Simulation summary

formula, symmetry, case, method, remark, CBM effective mass [m0]
VCoSi, F4̄3m, -, AM05, -, 0.33
chalcopyrite magnesium silicon diphosphide, -, biaxially strained by +1.5% in the (001) plane, mBJ, -, 0.40
WMoO₄, P6̄m2, "biaxially strained by -3% in the (0001) plane, cell otherwise fixed", DFT-LDA, -, 0.64
ZrSn3S8, R-3m, "-3% uniaxial strain along [0001], other dimensions held", RPBE, -, 0.17
AlBP2, P3m1, -, SCAN, -, 0.42
SiH, P3̄m1, -, rev-vdW-DF2, -, 0.31
WMo₃S₆Se₂, Cm, -, r2SCAN+D3(BJ), doubtful, 0.59
InScN₂, P3m1, -, DFT (PBE), -, 0.21